Calculated properties

HISS+SOC gives a (110)-oriented AuCu₂ surface (I4/mmm, tetragonal) (film thickness 6.5 Å) a theoretical bandgap energy of 0.00 eV.

DFT (r2SCAN) predicts that Nb₃Zn (Pm3̄n, cubic) has an a of 5.149 Å.

hybrid DFT (HSE06) predicts that a (112̄0)-oriented Sr₆Rh₂Ag surface (P3̄1m, trigonal) (film thickness 11.0 Å) has a theoretical bandgap energy of 0.00 eV.

DFT-LDA gives a (101̄0)-oriented V₃Mo₃Sb₂ surface (R32, rhombohedral) (film thickness 4.1 Å) a work function of 4.37 eV.

DFT (r2SCAN) gives Mn₄Co₈ZnIn₃ (Pm3̄m, cubic) a magnetization M of 1.45 μB per atom.

DFT (PBEsol) predicts that BaAgCuSeS (C2/m, monoclinic) (remark: doubtful: the cell and its end members may not have kept one structure) has an energy of mixing ΔE_mix (reference states: BaAgCuSe₂ and BaAgCuS₂, both in space group Cmme) of 8.434 meV per atom.

DFT (PBEsol) gives a neutral missing As atom (v_As) (4-fold site) in Y₂Ni₄ZnAs₃ (P4̄m2, tetragonal) (30-atom cell, chemical potentials of the pure elements) a formation energy of 3.29 eV.

HSE06+D3(BJ) predicts that RbVOI4 (C2/m) has a theoretical bandgap energy of 0.00 eV.

DFT (r2SCAN) predicts that a neutral native Pt interstitial (Ptᵢ) in Zr₄PtSi (P4/mcc, tetragonal) (24-atom cell, chemical potentials of the pure elements) has a formation energy of 1.55 eV.

DFT (r2SCAN) predicts that Sr2RhAgN (P4/mmm) has an a of 5.408 Å, a c-axis lattice parameter of 3.797 Å, a D_calc of 5.981 g/cc, an average nearest-neighbor distance of 2.502 Å and an average distance d_avg from Sr to the 2 nearest atoms of 2.704 Å.

DFT (PBEsol) predicts that CsFeGaF₆ (P312, trigonal) has a maximum atom-resolved spin moment of 3.529 Bohr magnetons.

GFN1-xTB (tight binding) gives a neutral missing Ge atom (v_Ge) (site 5 of 6) in SnGe₆ (R3̄m, rhombohedral) (42-atom supercell) an electronic DOS in a window of about ±0.4 eV centered on the Fermi energy of 0.254 states/eV per atom.